{"compound": "Y2ZnAl", "space_group": "#225", "method": "r²SCAN", "first-neighbor distance r(Y–Al) [angstrom]": 3.11, "first-neighbor distance r(Y–Zn) [angstrom]": 3.11}
{"compound": "La6Ag2Zn", "space_group": "#164", "method": "r²SCAN", "first-neighbor distance r(La–Ag) [angstrom]": 3.15, "first-neighbor distance r(La–Zn) [angstrom]": 3.25}
{"compound": "Cs2TlInI4", "space_group": "#10", "method": "r2SCAN+rVV10", "first-neighbor distance r(In–I) [angstrom]": 3.51, "first-neighbor distance r(Tl–I) [angstrom]": 3.52, "first-neighbor distance r(Cs–I) [angstrom]": 3.79}
{"compound": "Na2TiSb2Se6", "space_group": "#12", "method": "r2SCAN+rVV10", "first-neighbor distance r(Ti–Se) [angstrom]": 2.57, "first-neighbor distance r(Sb–Se) [angstrom]": 2.80, "first-neighbor distance r(Na–Se) [angstrom]": 2.96}
{"compound": "Mg8AgZn2", "space_group": "#12", "method": "r²SCAN", "first-neighbor distance r(Mg–Zn) [angstrom]": 2.74, "first-neighbor distance r(Mg–Ag) [angstrom]": 2.80}
{"compound": "FePt8Ga2", "space_group": "#12", "method": "r²SCAN", "first-neighbor distance r(Pt–Ga) [angstrom]": 2.52, "first-neighbor distance r(Fe–Pt) [angstrom]": 2.62}
{"compound": "Na6ZnO4", "space_group": "#186", "method": "r²SCAN", "first-neighbor distance r(Zn–O) [angstrom]": 1.97, "first-neighbor distance r(Na–O) [angstrom]": 2.31}
{"compound": "La5SeS4", "space_group": "Immm", "method": "r2SCAN+rVV10", "first-neighbor distance r(La–S) [angstrom]": 2.91, "first-neighbor distance r(La–Se) [angstrom]": 2.96}
{"compound": "Cs2AgGa3F12", "space_group": "#166", "method": "r²SCAN", "first-neighbor distance r(Ga–F) [angstrom]": 1.83, "first-neighbor distance r(Ag–F) [angstrom]": 2.47, "first-neighbor distance r(Cs–F) [angstrom]": 2.99}
{"compound": "ZrNiRuIn", "space_group": "#216", "method": "r²SCAN", "first-neighbor distance r(Ni–In) [angstrom]": 2.77, "first-neighbor distance r(Ru–In) [angstrom]": 2.77, "first-neighbor distance r(Zr–Ni) [angstrom]": 2.77}
{"compound": "WCr3B4", "space_group": "Imm2", "method": "r²SCAN", "distance between nearest boron atoms [angstrom]": 1.80, "first-neighbor distance r(Cr–B) [angstrom]": 2.18, "first-neighbor distance r(W–B) [angstrom]": 2.25}
{"compound": "Nd(SO4)(OH)", "space_group": "P21/c", "method": "r²SCAN", "first-neighbor distance r(H–O) [angstrom]": 0.97, "first-neighbor distance r(S–O) [angstrom]": 1.46, "first-neighbor distance r(Nd–O) [angstrom]": 2.39}
{"compound": "Fr2RbCrF6", "space_group": "#225", "method": "r2SCAN+U", "first-neighbor distance r(Cr–F) [angstrom]": 1.92, "first-neighbor distance r(Rb–F) [angstrom]": 2.71, "first-neighbor distance r(Fr–F) [angstrom]": 3.30}
{"compound": "BaNiIrSi2", "space_group": "#119", "method": "r²SCAN", "first-neighbor distance r(Ir–Si) [angstrom]": 2.33, "first-neighbor distance r(Ni–Si) [angstrom]": 2.33, "first-neighbor distance r(Ba–Si) [angstrom]": 3.44}
{"compound": "Ac4PtSe3", "space_group": "Cmmm", "method": "r2SCAN+rVV10", "first-neighbor distance r(Pt–Ac) [angstrom]": 3.01, "first-neighbor distance r(Ac–Se) [angstrom]": 3.14}
{"compound": "C16H12FeN8", "space_group": "#15", "method": "r2SCAN+rVV10", "first-neighbor distance r(C–H) [angstrom]": 1.08, "first-neighbor distance r(C–N) [angstrom]": 1.17, "distance between nearest carbon atoms [angstrom]": 1.38, "first-neighbor distance r(Fe–N) [angstrom]": 1.92}
{"compound": "Y4Pd15In", "space_group": "#123", "method": "r²SCAN", "first-neighbor distance r(Pd–In) [angstrom]": 2.81, "distance between nearest palladium atoms [angstrom]": 2.81, "first-neighbor distance r(Y–Pd) [angstrom]": 2.89}
{"compound": "HfSi2 (hafnium disilicide)", "space_group": "#70", "method": "r²SCAN", "distance between nearest silicon atoms [angstrom]": 2.60, "first-neighbor distance r(Hf–Si) [angstrom]": 2.68}
{"compound": "Rh3Au2In8", "space_group": "#65", "method": "r²SCAN", "first-neighbor distance r(Rh–In) [angstrom]": 2.73, "first-neighbor distance r(Au–In) [angstrom]": 2.79}
{"compound": "Sc4GeC2Sb", "space_group": "#187", "method": "r²SCAN", "first-neighbor distance r(Sc–C) [angstrom]": 2.27, "first-neighbor distance r(Sc–Ge) [angstrom]": 2.92, "first-neighbor distance r(Sc–Sb) [angstrom]": 3.11}
{"compound": "LaPd5P", "space_group": "P4/mmm", "method": "r²SCAN", "first-neighbor distance r(Pd–P) [angstrom]": 2.47, "first-neighbor distance r(La–Pd) [angstrom]": 2.89}
{"compound": "Cu3Au4Al2", "space_group": "#12", "method": "r²SCAN", "first-neighbor distance r(Au–Al) [angstrom]": 2.58, "first-neighbor distance r(Cu–Au) [angstrom]": 2.67, "first-neighbor distance r(Cu–Al) [angstrom]": 2.69}
{"compound": "K2Fe(HPO4)(H2PO4)F2", "space_group": "P21", "method": "r2SCAN+U", "first-neighbor distance r(H–O) [angstrom]": 0.99, "first-neighbor distance r(P–O) [angstrom]": 1.51, "first-neighbor distance r(H–F) [angstrom]": 1.61, "first-neighbor distance r(Fe–F) [angstrom]": 1.95, "first-neighbor distance r(K–O) [angstrom]": 2.70}
{"compound": "HfFeGe", "space_group": "#189", "method": "r²SCAN", "first-neighbor distance r(Fe–Ge) [angstrom]": 2.46, "first-neighbor distance r(Hf–Ge) [angstrom]": 2.71}